First-principles data

DFT-HSE06 predicts that Cs4In2SeCl9 (Cm) (far pair) (remark: doubtful: it includes the strain energy of another functional's geometry) has an energy of the pair relative to the two isolated defects of -1.049 eV.